Simulation summary

| Crystal | Symmetry | Method | Result |
|---|---|---|---|
| Ta5C3Sb2 | R-3m | PET-OMat-S (machine-learned potential) | bulk modulus 195 GPa |
| Mn3Fe2Ni | P3m1 | hybrid DFT (HSE06) | magnetic moment 3.23 μB/atom |